First-principles data

* orthorhombic MgSc$_{6}$Zn$_{5}$ [Immm]: r²SCAN absorptive part ε$_{2}$ of the interband dielectric function averaged from 800 to 2500 nm 14
* LaZn2Al2 [P4/nmm]: r²SCAN absorptive part ε$_{2}$ of the interband dielectric function averaged from 800 to 2500 nm 27
* Sc2Ni2Cu [Immm]: r²SCAN absorptive part ε$_{2}$ of the interband dielectric function averaged from 800 to 2500 nm 37
* orthorhombic AlCuZr$_{2}$ [Amm2]: r²SCAN absorptive part ε$_{2}$ of the interband dielectric function averaged from 800 to 2500 nm 32